Computed values

Calculations on Ni2CoMn3P3 (space group Amm2, no. 38) with PBE yield a density of states at the Fermi level of 0.468 states/eV per atom, a spin polarisation near the Fermi level of -59.27 % and a largest spin moment on one atom of 2.568 μB. Calculations on Fe3NiN (space group Pm-3m) (+1.5% uniaxial strain along [110]) with BLYP yield a density of states at the Fermi level of 0.915 states/eV per atom, a spin polarisation near the Fermi level of -57.96 % and a largest spin moment on one atom of 2.313 μB. Calculations on RuTiBa2O6 (space group P4/mmm, no. 123) with PBE yield a density of states at the Fermi level of 0.376 states/eV per atom, an energy relative to the Fm-3m structure of 15.62 meV/atom, a shear modulus (Hill average) of 92.88 GPa, a Young's modulus (Hill average) of 232.6 GPa, a Poisson's ratio (Hill average) of 0.252 and a longitudinal speed of sound in a polycrystal of 6.492 km/s. Calculations on hexagonal close-packed platinum with WC (remark: doubtful) yield a density of states at the Fermi level of 1.651 states/eV per atom. With LDA, we obtain for Al3GaTi4 (space group Pmmm, no. 47) (+0.5% biaxial strain parallel to (010)) a density of states at the Fermi level of 0.863 states/eV per atom. Calculations on Cu2Ru (space group Fm-3m, no. 225) with LAK yield a density of states at the Fermi level of 0.415 states/eV per atom, a spin polarisation near the Fermi level of -16.97 % and a largest spin moment on one atom of 1.825 μB. With LDA, we obtain for Re2S3Se (space group P3m1, no. 156) a density of states at the Fermi level of 0.848 states/eV per atom. With RPBE, we obtain for CoIr3Sn4 (space group R3) a density of states at the Fermi level of 0.199 states/eV per atom. With PBE+rVV10L, we obtain for MoP (space group P-6m2) a density of states at the Fermi level of 0.392 states/eV per atom and a mean Fermi velocity of 6.170 10⁵ m/s. With PBE, we obtain for MoHfN (space group Pmn2_1, no. 31) (at the lattice parameters of HfTiN) a density of states at the Fermi level of 0.544 states/eV per atom. Calculations on NbTaTi2Si2Ge2 (space group Pmm2, no. 25) (+2% biaxial strain parallel to (010)) with PBEsol yield a density of states at the Fermi level of 0.492 states/eV per atom. Calculations on NbSn2S3Se3 (space group P3m1) with LDA yield a density of states at the Fermi level of 0.292 states/eV per atom. With r2SCAN, we obtain for MoW (space group Cmmm, no. 65) (under biaxial strain of +2% in the (100) plane, other dimensions fixed) a density of states at the Fermi level of 0.467 states/eV per atom and a mean Fermi velocity of 8.117 10⁵ m/s. Calculations on Ga4YCsH4 (space group P2/m, no. 10) with r2SCAN yield a density of states at the Fermi level of 0.071 states/eV per atom. Calculations on fluorite-type cobalt disilicide with PBEsol yield a density of states at the Fermi level of 0.339 states/eV per atom, a mean Fermi velocity of 7.606 10⁵ m/s, a shear modulus (Hill average) of 73.15 GPa, a Young's modulus (Hill average) of 195.0 GPa, an elastic constant C11 of 262.0 GPa and an elastic constant C12 of 160.8 GPa. Experiment gives CoSi2 (Fm-3m) a Young's modulus of 160 GPa, a C11 of 225 GPa (single crystal, 298 K, ultrasonic) and a C12 of 138 GPa (single crystal, 298 K, ultrasonic). With PBE+D3(BJ), we obtain for iridium(IV) selenide (IrSe2) (space group P-3m1, no. 164) (+1.2% biaxial strain parallel to (0001)) a density of states at the Fermi level of 0.643 states/eV per atom, a mean Fermi velocity of 4.210 10⁵ m/s, an energy relative to the unstrained cell of 3.497 meV/atom and a mean in-plane stress, positive in tension of 2.439 GPa.